amorphous GaZnO_x (Ga/Zn = 2/1), 24 Zn atoms, quenched sample no. 1, free of defects by r2SCAN meta-GGA (remark: not checked against measurements; a learned potential made the glass) => one-sigma scatter of initial-state 1s BE shifts among Zn atoms 0.28 eV, minimum minus mean Zn 1s binding energy in the initial-state approximation -0.49 eV, largest upward shift of the Zn 1s core-level binding energy from its site-averaged value (initial-state model) 0.55 eV
a-In–Ga–Zn–O with cation ratio In:Ga:Zn = 2:1:2, 28 Zn atoms, quenched sample no. 3, free of defects by r2SCAN meta-GGA (remark: not checked against measurements; a learned potential made the glass) => one-sigma scatter of initial-state 1s BE shifts among Zn atoms 0.24 eV, minimum minus mean Zn 1s binding energy in the initial-state approximation -0.46 eV, largest upward shift of the Zn 1s core-level binding energy from its site-averaged value (initial-state model) 0.58 eV